Computed values

In5IrYb (space group #123) by DFT (r2SCAN) -> bulk modulus 75 GPa
In2NbTi (space group #123) by DFT (r2SCAN) -> bulk modulus 122 GPa
Mg2ScO5B (space group #6) by DFT (r2SCAN) -> bulk modulus 153 GPa
lutetium carbodiimide (space group #155) by DFT (r2SCAN) -> bulk modulus 89 GPa
cesium uranate (space group #139), without spin polarization by r²SCAN+rVV10 -> bulk modulus 56 GPa
RbAgHgTe2 (space group Pnma) by r²SCAN+rVV10 -> bulk modulus 32 GPa
AlCs3BrCl5 (space group #216) by DFT (r2SCAN) -> bulk modulus 15 GPa
Mo3TlTe3 (space group #176) by DFT (r2SCAN) -> bulk modulus 37 GPa
6H-Ru2YBa3O9 by DFT (r2SCAN) -> bulk modulus 130 GPa
HfFeP (space group Pnma) by DFT-PBE -> bulk modulus 212 GPa
Co2AlGe2 (space group P-3m1) by DFT (r2SCAN) -> bulk modulus 153 GPa
TiZrSb (space group #139) by DFT-PBE -> bulk modulus 116 GPa
cupric oxide (space group #131) by DFT (r2SCAN) -> bulk modulus 167 GPa
BeRuGdB3 (space group #65) by DFT (r2SCAN) -> bulk modulus 189 GPa
OsWB4 (space group #187) by DFT (r2SCAN) -> bulk modulus 334 GPa
PbTl2Te2 (space group #166) by r²SCAN+rVV10 -> bulk modulus 29 GPa
Mo2V2O11 (space group #2) by r²SCAN+rVV10 -> bulk modulus 99 GPa
Ga6Ca2Sr (space group #191) by DFT (r2SCAN) -> bulk modulus 49 GPa
Zn3La (space group #63) by DFT-PBE -> bulk modulus 57 GPa
ThGeF8 (space group Pm) by r²SCAN+rVV10 -> bulk modulus 34 GPa
triclinic Mo4K2O13 by r²SCAN+rVV10 -> bulk modulus 37 GPa
TaNiS2 (space group #186), without spin polarization by DFT (r2SCAN) -> bulk modulus 154 GPa
ZrMg2C2 (space group #164) by DFT (r2SCAN) -> bulk modulus 126 GPa
cesium hexafluoroaurate (space group #148) by DFT (r2SCAN) -> bulk modulus 15 GPa
TlLiPo (space group #186) by r²SCAN+rVV10 -> bulk modulus 27 GPa
A15 trimolybdenum silicide by DFT-PBE -> bulk modulus 250 GPa
VTaC (space group #29) by DFT (r2SCAN) -> bulk modulus 266 GPa
BiIrSe (space group Pmn21) by DFT (r2SCAN) -> bulk modulus 121 GPa
LiAg2Al (space group Fm-3m) by DFT (r2SCAN) -> bulk modulus 82 GPa
Be2Ta (space group #194) by DFT (r2SCAN) -> bulk modulus 171 GPa
BiTl3Se3 (space group #160) by r²SCAN+rVV10 -> bulk modulus 23 GPa
GaFeF6 (space group #148) by DFT (r2SCAN) -> bulk modulus 34 GPa